Simulation summary

Ga2GeO5 (Cmcm, orthorhombic)
functional: a calculation of effective masses (r²SCAN on HSE06's structure, without spin-orbit coupling)
holes' distance to the next band at their edge: 0.32 eV

SnIrSe (Pbca)
functional: r²SCAN
holes' distance to the next band at their edge: 0.35 eV

Cu2ZnGeSe2S2 (Pmn21, orthorhombic)
functional: a calculation of effective masses (r²SCAN on HSE06+D3's structure, without spin-orbit coupling)
holes' distance to the next band at their edge: 0.23 eV

Li10SiP2S12 (P42mc, tetragonal)
functional: a calculation of effective masses (r²SCAN on HSE06's structure, without spin-orbit coupling)
holes' distance to the next band at their edge: 0.11 eV

cesium silver bismuth chloride double perovskite
functional: r²SCAN
holes' distance to the next band at their edge: 0.73 eV

Zn3Al2Se6 (C2, monoclinic)
functional: a calculation of effective masses (r²SCAN on HSE06's structure, without spin-orbit coupling)
holes' distance to the next band at their edge: 0.05 eV